Computed values

- ZnO:Ta (P63mc, [Ta] = 2.6×10²¹ cm⁻³, 6.25% of Zn sites), periodic array of neutral dopants, at the undoped r2SCAN lattice, site symmetry 1: DFT (r2SCAN) (remark: not checked against measurements; the host is distorted throughout the cell; another form is close in energy, and other methods may prefer it) mean Ta nearest-neighbour bond length 1.936 Å, shortest nearest-neighbour bond length at the tantalum atom 1.885 Å, maximum Ta–ligand bond length 2.018 Å, off-site displacement of the tantalum atom 0.22 Å, mean nearest-neighbour distance at the substitution site in the pristine host 1.973 Å, average relative change in lattice parameter for an unconstrained cell 1.279 %